InGaZnO₄ (amorphous, OH coverage 6.9 nm⁻²), reaction OH* + H2O2 → OOH* + H2O (surface group's replacement), lateral cell size 1.16 nm² | r2SCAN+rVV10 (remark: one patch of a glass that a learned potential made) | highest occupied orbital energy E_HOMO of the unreacted slab (vacuum level at zero) -5.88 eV | lowest unoccupied energy level of the starting slab with respect to vacuum -4.02 eV | change in outward dipole moment per cell from the initial surface to the transition state -0.34 e Å
IrO2 (P42/mnm), Ge migration by the interstitial mechanism | DFT (r2SCAN) (remark: not checked against measurements) | E_m along [001] 0.94 eV | upper bound on the migration barrier for three-dimensional diffusion 1.72 eV | transition-state solution energy of Ge, highest saddle, vs. elemental bulk Ge 4.20 eV
β-Si3N4(0001) with 6.0 NH2 and 6.0 NH per nm², etch step (*N)GeF3 + HF(g) → *NH + GeF4(g) (HF breaking the last Ge-N back bond; once the site has reacted with 2 HF; Ge in place of the reacting Si atom; the site also has a dative bond to *NH; the site also has a dative bond to *NH2), 1.50 nm² cell | rev-vdW-DF2//r2SCAN+rVV10 (remark: r2SCAN+rVV10 missed its lab check on barriers; a higher saddle may lie on the way; other bonds change too; the reference surface relaxed to a lower form) | reaction barrier measured from the adsorbed initial state 1.60 eV | TS energy relative to isolated reactants 0.93 eV
a single Al adatom at a B step (with a triangular microfacet) of Hf(0001) | RPBE (remark: the same calculation in r2SCAN+rVV10 missed its lab check on barriers) | activation energy for adatom hopping on the upper terrace 0.288 eV | hop barrier for an adatom attached at the step's foot, moving along the step 0.418 eV | Ehrlich–Schwoebel barrier for hopping (step-descent saddle energy minus terrace saddle energy) 0.695 eV | Ehrlich–Schwöbel barrier via atomic exchange (saddle-point energy at the step minus that on the terrace) -0.015 eV